r2SCAN0 run on Mg8TaO3(SO4)7F (Cm) finished: calculated band gap = 8.54 eV
r2SCAN+rVV10 run on KAc3GeTe3 (P21/m) finished: net moment = 0.00 μB/atom
r2SCAN+rVV10 run on (101̄0) Be₇O₆S surface (P6₃) (remark: from the mean of two faces 0.5 eV apart) finished: semilocal ionisation energy = 6.89 eV, semilocal electron affinity = -0.05 eV
r²SCAN run on BaPaTaO₆ (P312) finished: static permittivity = 18.0